Pt16Sn2W9 (C2/m, no. 12) (intermediate defect pair) was studied in HISS, where its density of states within about 0.4 eV of the Fermi level equals 0.443 states/eV per atom.

Within WC, B2 AlCo (Pm-3m, no. 221) is found to have a density of states within about 0.4 eV of the Fermi level of 0.475 states/eV per atom.

Sn2Cu2AsP2Sb (C2, no. 5) was studied in HSE06, where its density of states within about 0.4 eV of the Fermi level equals 0.345 states/eV per atom.

Pt5CdP (P4/mmm) was studied in r2SCAN, where its density of states within about 0.4 eV of the Fermi level equals 0.407 states/eV per atom.

Neutral antisite Y on the In sublattice (next to 6 Rh) in In2PdRh3Y2 (P3m1, no. 156) (cell size N_atoms = 32) was studied in r2SCAN, where its density of states within about 0.4 eV of the Fermi level equals 0.577 states/eV per atom.

A vanadium atom occupying a Ru lattice site (site 1 of 2) in Ru2SnPbO6 (R3, no. 146) (1 of 6 replaced) was studied in r2SCAN, where its density of states within about 0.4 eV of the Fermi level equals 0.371 states/eV per atom, its spin polarisation near the Fermi level equals -74.52 %, its net spin moment of the cell equals 5 μB and its largest spin moment on one atom equals 0.844 μB.

Ba2SrAu6 (P-31m) was studied in HSE06 (remark: doubtful: the average over energy may be far from the value at the Fermi level itself, and can even change the other way), where its density of states within about 0.4 eV of the Fermi level equals 0.284 states/eV per atom.

In substituting for Al (5-fold site) in LaAl3Si (I4mm) (1 in 15) was studied in LDA, where its density of states within about 0.4 eV of the Fermi level equals 0.468 states/eV per atom.

W2N (P63/mmc) was studied in rMS-RPBEl, where its density of states within about 0.4 eV of the Fermi level equals 0.536 states/eV per atom.

Within PBEsol, Nb4Mo3Fe (Pmmm) is found to have a density of states within about 0.4 eV of the Fermi level of 0.705 states/eV per atom, a spin polarisation near the Fermi level of 6.52 % and a largest spin moment on one atom of 0.477 μB.

Within SG4, Ag5Au6Ge (Immm, no. 71) is found to have a density of states within about 0.4 eV of the Fermi level of 0.307 states/eV per atom.

GaAlPtAg3 (Pm, no. 6) was studied in r2SCAN, where its density of states within about 0.4 eV of the Fermi level equals 0.265 states/eV per atom and its energy of mixing from Ag4AlGa and Pt4AlGa in the Pmc21 structure equals -56.55 meV/atom.

A Mg atom occupying a Sc lattice site in InRu3Sc4 (P4/mmm, no. 123) (1 of 16 replaced) was studied in r²SCAN+SOC, where its density of states within about 0.4 eV of the Fermi level equals 0.501 states/eV per atom.

A neutral missing La atom in AgNiLaSi2 (P4/nmm, no. 129) (cell size N_atoms = 30) was studied in WC, where its density of states within about 0.4 eV of the Fermi level equals 0.457 states/eV per atom.

Within HSE06, a Nb atom occupying a Ta lattice site (next to 4 Mo and 4 W) in ordered TaW0.75Mo0.25 (Pmmm, no. 47) (1 of 16 replaced) is found to have a density of states within about 0.4 eV of the Fermi level of 0.655 states/eV per atom.

A Ni atom occupying an Ir lattice site (next to 10 Ir and 2 Mo) in Ir7Mo (Fm-3m, no. 225) (1 of 28 replaced) was studied in r²SCAN+rVV10, where its density of states within about 0.4 eV of the Fermi level equals 0.777 states/eV per atom.

Within r²SCAN+rVV10, neutral antisite Ni on the Ge sublattice (site 2 of 3) in NiSrGe2 (P2/m, no. 10) (cell size N_atoms = 32) is found to have a density of states within about 0.4 eV of the Fermi level of 0.471 states/eV per atom.

Pb substituting for As in filled skutterudite LaRu4As12 (Im-3) (1 in 24) was studied in HSE06, where its density of states within about 0.4 eV of the Fermi level equals 0.221 states/eV per atom.

Cr4NbHf (F-43m, no. 216) was studied in HSE06, where its density of states within about 0.4 eV of the Fermi level equals 0.409 states/eV per atom.

Within HSE06, an Au atom occupying a Pd lattice site in Ag2PdY3 (P4/mmm, no. 123) (1 of 4 replaced) is found to have a density of states within about 0.4 eV of the Fermi level of 0.585 states/eV per atom.

Within HSE06, a Cd atom occupying a Mg lattice site (site 1 of 4) in AlIn2Mg9 (P4/mmm, no. 123) (1 of 36 replaced) is found to have a density of states within about 0.4 eV of the Fermi level of 0.345 states/eV per atom.

Within r²SCAN+rVV10, a Sn atom occupying a Co lattice site in L12-ordered Pt3Co (1 of 8 replaced) is found to have a density of states within about 0.4 eV of the Fermi level of 0.782 states/eV per atom, a spin polarisation near the Fermi level of -15.21 %, a net spin moment of the cell of 21.03 μB and a largest spin moment on one atom of 2.288 μB.

Fe substituting for Os in NdOs4P12 (Im-3) (1 in 8) was studied in HSE06, where its density of states within about 0.4 eV of the Fermi level equals 0.237 states/eV per atom, its spin polarisation near the Fermi level equals -0.26 %, its net spin moment of the cell equals 6.371 μB and its largest spin moment on one atom equals 3.058 μB.

A Zr atom occupying a Pt lattice site (next to 12 Pt) in CuPt7 (Fm-3m, no. 225) (1 of 28 replaced) was studied in r2SCAN, where its density of states within about 0.4 eV of the Fermi level equals 1.006 states/eV per atom.

Within HSE06, Cr4AuGaC2 (P-6m2) is found to have a density of states within about 0.4 eV of the Fermi level of 0.550 states/eV per atom.

Within PBEsol, MnPd10 (C2/m) is found to have a density of states within about 0.4 eV of the Fermi level of 1.422 states/eV per atom, a spin polarisation near the Fermi level of 10.13 %, a shear modulus (Hill average) of 61.91 GPa, a Young's modulus (Hill average) of 168.0 GPa, a largest spin moment on one atom of 3.872 μB and a Poisson's ratio (Hill average) of 0.356.

Within vdW-DF2, a neutral Rh vacancy in BaPdRhGe2 (I-4m2) (25-atom cell) is found to have a density of states within about 0.4 eV of the Fermi level of 0.524 states/eV per atom.

Within r2SCAN, CoRhCaP2 (I-4m2, no. 119) is found to have a density of states within about 0.4 eV of the Fermi level of 0.428 states/eV per atom, a spin polarisation near the Fermi level of 19.17 % and a largest spin moment on one atom of 1.117 μB.

The neutral Ga self-interstitial in SnGa7Ba2 (P-4m2, no. 115) (cell size N_atoms = 30) was studied in HSE06, where its density of states within about 0.4 eV of the Fermi level equals 0.234 states/eV per atom.

Within r²SCAN+rVV10, AlCoLa (Pbcm, no. 57) is found to have a density of states within about 0.4 eV of the Fermi level of 0.694 states/eV per atom.

A Cu atom occupying a Mg lattice site in AlB2-type MgB2 (P6/mmm, no. 191) (with 12.5% copper) was studied in HSE12, where its density of states within about 0.4 eV of the Fermi level equals 0.159 states/eV per atom.

Within HSE03, the neutral Pt self-interstitial in Al6CuNiPt2 (P3m1, no. 156) (cell size N_atoms = 30) is found to have a density of states within about 0.4 eV of the Fermi level of 0.182 states/eV per atom.